Computed values

According to PBEsol, ZrSiSe in P4/nmm, no. 129 has a density of 6.10 g/cm³, a decomposition energy (negative if stable) of -131 meV per atom and a N(E_F) of 0.13 per eV per atom. As measured, it has a density of 5.98 g/cm³ (tetragonal, X-ray density).
According to r2SCAN+rVV10, DyS2 in P21/c has a density of 6.35 g/cm³ and a decomposition energy (negative if stable) of 2 meV per atom. Measurements on DyS2 (tetragonal) find a density of 6.48 g/cm³.
According to r2SCAN+U, LiMgVO4 in Imma, no. 74 has a density of 3.47 g/cm³ and a decomposition energy (negative if stable) of 7 meV per atom.
At the r2SCAN level, Pt7Al3O6 in P-3m1, no. 164 shows a density of 13.59 g/cm³, a decomposition energy (negative if stable) of 28 meV per atom and a N(E_F) of 0.50 per eV per atom.
According to r2SCAN+U, Fe2O3 in Ia-3 has a density of 5.07 g/cm³ and a decomposition energy (negative if stable) of 39 meV per atom. In the lab, Fe2O3 (trigonal, R-3c) shows a density of 5240 kg/m³ (293 K).
According to r2SCAN, Au3Sn4 in R-3m, no. 166 has a density of 10.54 g/cm³, a decomposition energy (negative if stable) of 21 meV per atom, an energy of cohesion of 3.39 eV per atom and a N(E_F) of 0.34 per eV per atom.
According to r2SCAN, NaPb2LaSnSe5 in P1, no. 1 has a density of 6.27 g/cm³, a decomposition energy (negative if stable) of 15 meV per atom and an energy of cohesion of 3.81 eV per atom.
At the r2SCAN level, Ag2SiTe3 in Cc shows a density of 5.71 g/cm³, a decomposition energy (negative if stable) of 11 meV per atom and an energy of cohesion of 2.97 eV per atom.
At the r2SCAN level, Sr2NiRh3O8 in R-3m, no. 166 shows a density of 5.99 g/cm³, a decomposition energy (negative if stable) of 23 meV per atom, an energy of cohesion of 4.99 eV per atom and a N(E_F) of 0.06 per eV per atom.
At the r2SCAN level, CdGa4ON4 in Imm2 (no spin) shows a density of 6.31 g/cm³ and an energy of cohesion of 4.14 eV per atom.
At the r2SCAN+rVV10 level, CuTaO3 in R-3c shows a density of 8.90 g/cm³ and an energy of cohesion of 6.48 eV per atom.
According to r2SCAN+rVV10, La2RuN3 in Immm, no. 71 has a density of 7.57 g/cm³, a decomposition energy (negative if stable) of -32 meV per atom, an energy of cohesion of 6.09 eV per atom and a N(E_F) of 0.04 per eV per atom.
At the r2SCAN level, Sm2Ge2O7 in Fd-3m shows a density of 7.27 g/cm³.
According to r2SCAN, NdZr3F15 in R3m, no. 160 has a density of 4.33 g/cm³ and a decomposition energy (negative if stable) of 12 meV per atom.
According to r2SCAN, Li2UON2 in P4/mmm, no. 123 has a density of 6.17 g/cm³, a decomposition energy (negative if stable) of 221 meV per atom and an energy of cohesion of 5.06 eV per atom.
According to r2SCAN+rVV10, NbNiTe2 in Pmna, no. 53 has a density of 7.42 g/cm³, a decomposition energy (negative if stable) of -35 meV per atom, an energy of cohesion of 4.67 eV per atom and a N(E_F) of 0.49 per eV per atom.
According to r2SCAN, Fe3Zn in Fm-3m has a density of 7.96 g/cm³, a decomposition energy (negative if stable) of 55 meV per atom, an energy of cohesion of 3.82 eV per atom and a N(E_F) of 0.37 per eV per atom.
At the r2SCAN+rVV10 level, InAs7Se12 in Pc, no. 7 shows a density of 5.25 g/cm³ and an energy of cohesion of 2.99 eV per atom.
At the r2SCAN+rVV10 level, ThMo6Se8 in R-3, no. 148 shows a density of 7.78 g/cm³, a decomposition energy (negative if stable) of -1 meV per atom and an energy of cohesion of 5.13 eV per atom.
At the PBEsol level, NaLaAl4Si4 in P-3m1, no. 164 shows a density of 2.98 g/cm³, a decomposition energy (negative if stable) of 41 meV per atom and a N(E_F) of 0.21 per eV per atom.
At the r2SCAN level, Gd2Mn2Ni5Cu3 in P2/m, no. 10 shows a density of 8.69 g/cm³, a decomposition energy (negative if stable) of 10 meV per atom, an energy of cohesion of 4.38 eV per atom and a N(E_F) of 0.44 per eV per atom.
At the r2SCAN+rVV10 level, Cd3ZnTe4 in P-43m, no. 215 shows a density of 5.77 g/cm³, a decomposition energy (negative if stable) of 8 meV per atom and an energy of cohesion of 2.47 eV per atom.
According to rev-vdW-DF2, Li2PdAg2 in R-3m, no. 166 has a density of 7.26 g/cm³ and a N(E_F) of 0.277 per eV per atom.
At the r2SCAN level, BiGaO3 in Pm, no. 6 shows a density of 8.33 g/cm³ and an energy of cohesion of 4.40 eV per atom.